Computed values

Within transition-state theory on optB88-vdW//r2SCAN+rVV10, the reaction O-H* + ZrCl4 → O-ZrCl3* + HCl at a full inhibitor layer of (dimethylamino)trimethylsilane (bound by SiMe3(NMe2) + H* → SiC3H9* + C2H7N; 2.5 per nm²) on a-HfO2 (6.7 OH/nm²) (1.19 nm² cell, gas at 10 Pa) (remark: not checked against measurements; one patch of a glass that a learned potential made; with estimated vibrations) is found to have an activation energy for reaction out of the adsorbed state from the Arrhenius equation at 250 °C of 0.82 eV, a log10 k_fwd (k_fwd in s⁻¹, adsorbed reactant) at 250 °C of 5.2, a log10 of the backward rate constant (s⁻¹) at 250 °C of 10.1 and a log10 of the reactive sticking probability at 250 °C of -3.1.
The reaction [C6H5O]* + Ru(tmm)(CO)3 → [C6H5O]Ru(tmm)(CO)2* + CO (Ru(tmm)(CO)3 = tricarbonyl(trimethylenemethane)ruthenium) at a full inhibitor layer of phenol (bound by phenol + OH* → C6H5O* + H2O; 4.1 per nm²) on a-SiO2 (4.1 OH/nm²) (1.45 nm² cell, gas at 10 Pa) was studied in transition-state theory on rev-vdW-DF2//r2SCAN+rVV10 (remark: not checked against measurements; from a constrained structure, not a true saddle; one patch of a glass that a learned potential made; the slab has a lower form; with estimated vibrations), where its activation energy for reaction out of the adsorbed state from the Arrhenius equation at 250 °C equals 4.65 eV, its log10 k_fwd (k_fwd in s⁻¹, adsorbed reactant) at 250 °C equals -32.9 and its log10 of the reactive sticking probability at 250 °C equals -47.3.